Within LAK, Ga2SnTe in I-42d is found to have a theoretical excess of the least direct gap over the band gap in LAK of 0.00 eV.